Simulation summary

We ran r2SCAN+rVV10 on a surface Zn atom (bonded to 4 O; 1.3 Å below the adsorbate-free surface's top heavy atom; one of 2 alike) beside the adsorbed product of the step O-ZnEt* + O3 → O-Zn(OOOEt)* (earlier: ZnEt2 binds at O-H and loses Et as C2H6) on hydroxylated w-ZnO(0001) with a bridging OH coverage of 5.6 nm⁻² (adsorption density 0.92 nm⁻²) (remark: the slab has an unscreened polarization field; the product may have lower forms) and found that its shortest Zn–O bond length is 1.97 Å and its maximum bond distance r<sub>max</sub>(Zn–O) is 2.03 Å.
We ran r2SCAN+rVV10 on a surface Zn atom (bonded to 3 O, and to N of the adsorbate; 1.5 Å below the adsorbate-free surface's top heavy atom) beside intact adsorbed Hf(NMe2)4 on bare amorphous InGaZnO4 (coverage 0.86 per nm²) (remark: one small patch, and a learned potential made the glass; partly dissociated, with a bond stretched by over 18%) and found that its shortest Zn–O bond length is 1.96 Å, its maximum bond distance r<sub>max</sub>(Zn–O) is 2.02 Å and its length of the Zn-N bond to the adsorbed species is 2.05 Å.